Within optB88-vdW//rev-vdW-DF2, CHNH* → CNH* + H* on Al/Co-terminated CoAl(110) (remark: the same calculation in rev-vdW-DF2 missed its lab check) is found to have a forward barrier E_a,fwd, referenced to the adsorbed reactant of 1.03 eV.

an adlayer of atomic Sc on Sc/Si-terminated ScSi(010) (axes c < a < b) (supercell area of 1.16 nm²) was studied in RPBE//rev-vdW-DF2 (remark: not checked against measurements; lies above a mixture of thinner and denser layers in rev-vdW-DF2), where its integral formation energy per adsorbate at 3.4 nm⁻², Sc(s) reference equals 0.66 eV and its integral formation energy per adsorbate at 8.6 nm⁻², Sc(s) reference equals 0.25 eV.

Within ωB97M-V/SMD//B3LYP-D4, In–As bond oxidation in InCl2(H2O)-AsH2 (InAs cluster model) by aqueous Br2 (3 additional explicit water molecules, 1 M etchant, single-step oxidation) (remark: this method missed its lab check; rough, as its top isn't a saddle; the metal has fewer neighbors than in many solids, so may react far more easily than its film; the metal may hold too few waters; ωB97M-V's barriers on metals are below measured ones) is found to have an activation free energy at 25 °C (largest rise from the reactants or any earlier minimum) of 15.7 kJ/mol and a log10(k_Eyring/s⁻¹) per bond at 25 °C with 1 mol/L etchant of 10.0.

Within r²SCAN with semicore states, an O atom (bonded to 1 In and 3 Zn at 2.00 to 2.08 Å) in amorphous In-Ga-Zn oxide (In:Ga:Zn = 4:2:3) (defect-free, quenched sample 5) (remark: such values missed their lab check; a learned potential made the glass) is found to have a C_Q (e²qQ/h) of ¹⁷O of -2.01 MHz.